Simulation summary

rigid-ion Morse (force field) run on SnGe2SiO8 (C2/m), -1% biaxial strain in the (001) plane finished: E_strain = 3.033 meV/atom, mean biaxial stress (tension positive) = -5.064 GPa
HSE06 run on Ga3V3N8 (Pm) finished: calculated VBM–CBM gap = 1.5 eV
PBEsol run on PbTi2SnO6 (P4/mmm), at 4.5 GPa finished: hole effective mass (harmonic mean over directions) = 0.376 m0
PBE run on NaLiAs2F12 (R-3m), at 3 GPa finished: volumetric change = -8.194 %